A (11-2)-oriented surface of Ta6C5 (C2/m, No. 12) was studied in r²SCAN, where its H adsorption energy (r2SCAN) equals -0.425 eV. A (130)-oriented surface of Ga2Te3 (Imm2, No. 44) was studied in r²SCAN, where its ionisation energy equals 5.62 eV.